Calculated properties

r2SCAN gives CdMgSTe (No. 160) a cell length a of 4.336 Å and a cell length c of 42.72 Å.
r2SCAN predicts that Ni₅Pd (No. 187) has a cell length a of 2.551 Å, a cell length c of 12.21 Å, a ρ of 9.646 g/cm^3, an average nearest-neighbor distance of 2.455 Å and a shortest interatomic contact of 2.432 Å.
r2SCAN predicts that Mg-site In (InMg) in Cu₂Mg₂Sr₃As₄ (No. 164) (substituted fraction x = 1/8) has a cell length a of 4.317 Å, a cell length c of 16.04 Å, an average distance from the dopant site to its 4 nearest neighbors of 2.691 Å and a per-atom volume change ΔV/V0 of 0.381 %.
r2SCAN predicts that ScWF6 (Fm-3m) has a cell length a of 8.119 Å.